crystal & symmetry & case & theory & remark & E_vac − E_CBM [eV] \\
\hline
copper(II) tungstate & P21/c, #14 & (001)-oriented surface, 7.9 Å thin film & r²SCAN & not the ground state & 6.0 \\